- tetragonal PbTiO3(100)/Si(110) interface: r²SCAN+rVV10 work of separation 1.43 J/m², shortest distance across 1.64 Å, interface dipole -1.18 eV
- Sr3SiO(010)/Nb2O5(111) interface: r²SCAN+rVV10 work of separation 1.91 J/m², shortest distance across 1.83 Å, interface dipole -1.83 eV
- Pt(100)/ScSe(100) interface: r²SCAN+rVV10 work of separation 3.84 J/m², shortest distance across 2.76 Å, contact potential 2.80 eV
- BiSe2(100)/CuInSe2(110) interface: r²SCAN+rVV10 work of separation 0.681 J/m², shortest distance across 2.42 Å, interface dipole -0.589 eV
- I41/amd YSi2(001) on Fm-3m InTe(100): r²SCAN+rVV10 work of separation 0.678 J/m², shortest distance across 2.68 Å, contact potential 0.124 eV
- P63/mmc Zr(0001) on P4/nmm SrHCl(001): r²SCAN+rVV10 (remark: this method failed a lab check: work of separation) work of separation 0.618 J/m²
- ZrC(001)–K(110) interface: r²SCAN+rVV10 work of separation 0.640 J/m², work of adhesion (at most twice the metal's surface energy) 0.265 J/m², contact angle 0 degrees, spacing 2.95 Å
- Pt6Si5(001)/Cu(110) interface: r²SCAN+rVV10 work of separation 3.15 J/m², shortest distance across 2.42 Å, contact potential 0.605 eV
- LaSeF(0001)/SrCaGe(001) interface: r²SCAN+rVV10 work of separation 1.04 J/m², shortest distance across 2.22 Å, interface dipole -0.243 eV
- Pm-3m NiAl(110) on Pnma MoO3(100): r²SCAN+rVV10 (remark: this method failed a lab check: work of separation) work of separation 1.41 J/m²
- Si2N2O(110)/BeO(0001)B interface, coincidence cell 3: r²SCAN+rVV10 work of separation 2.12 J/m², shortest distance across 1.55 Å, interface dipole 2.94 eV
- rhombohedral LaAlO3(10-14)/LaCrO3(001) interface: r²SCAN+rVV10 work of separation 3.77 J/m², shortest distance across 1.90 Å, interface dipole -0.0396 eV
- I4/mcm SrS2(100) on P4/nmm BiOI(001), fit 2: r²SCAN+rVV10 work of separation 0.301 J/m², shortest distance across 3.60 Å, interface dipole 0.165 eV
- F-43m ZnTe(100) on P4/nmm BiOF(001): r²SCAN+rVV10 work of separation 0.449 J/m², shortest distance across 2.06 Å, interface dipole 1.04 eV
- Cmcm ScGe2(010) on P-421c Pd4Se(001): r²SCAN+rVV10 work of separation 3.94 J/m², shortest distance across 2.47 Å, contact potential 0.361 eV
- double-layer Ni2AsTe2: r²SCAN+rVV10 (remark: this method failed a lab check: work of separation) work of separation 0.378 J/m²